With rev-vdW-DF2, we obtain for a two-dimensional structure of Si3H (bilayer, parallel stacking, H above a hollow site) an interlayer binding energy of the bilayer of 0.211 J/m².

Calculations on Hg4Se2TeS (P3m1) (2 + 2 superlattice) with PBE yield a formation enthalpy of -0.15 eV atom⁻¹.